First-principles data

TiPdAu3 in Cm
functional: DFT-LDA
mean atomic volume: 15.5 A^3/atom